Formula  System  Method  Remark  ¹⁷O QCC (C_Q) [MHz]
a-InGaZnO4 model prepared by cooling at 270 K/ps  O atom (bonded to 1 In, 1 Ga and 2 Zn; 3.67 Å from the defect) at an O vacancy (charge 0; the missing O was bonded to 1 In and 2 Zn; nearest metals Zn at 1.7 Å, Zn at 1.7 Å, In at 2.5 Å, Ga at 3.6 Å and Zn at 3.6 Å)  HSE06 on r2SCAN geometries  such values missed their lab check; a learned potential made the glass  -1.44